Calculated properties

compound & space group & system & functional & remark & result \\
\hline
Cu$_{2}$SnCl$_{6}$ & R-3, no. 148 & - & vdW-DF-cx & doubtful & reciprocal of the direction-averaged inverse hole effective mass 3.954 m_0 \\
HgZn$_{4}$S$_{3}$Se$_{2}$ & Imm2, no. 44 & (010) slab, 7.9 Å film & DFT-r2SCAN & - & ionization potential (IP) 5.92 eV \\